Q: What does r2SCAN give for h-terbium manganite?
A: The energy gain of noncollinear order over the lowest collinear state is 5.0 meV per magnetic atom, the frozen-geometry noncollinear (NCL) energy gain is 5.1 meV per magnetic atom, the noncoplanar stabilization energy relative to the most stable coplanar or collinear spin configuration is 0.0 meV per magnetic atom, the stabilisation energy of the lowest-energy order found (collinear or non-collinear) with respect to the candidate's own magnetic order is 5.0 meV per magnetic atom, the ∠(S_i, S_j) for the closest spins that are neither parallel nor antiparallel is 120 ° and the energy of the FM state above the lowest magnetic order (collinear or noncollinear) is 41 meV per magnetic atom.

Q: What does r2SCAN give for a (112̄3)-oriented rhombohedral In₃GaO₆ surface (R3̄)?
A: The surface formation energy is 1.29 J m⁻².

Task: estimate the r2SCAN result for cubic Pt₆ZnIn (Fm3̄m).
Answer: E_f -0.38 eV atom⁻¹

Q: What does r²SCAN+rVV10 give for tetragonal Cd₄ZnSe₅ (I4̄m2)?
A: The V/N is 27.1 Å³/atom.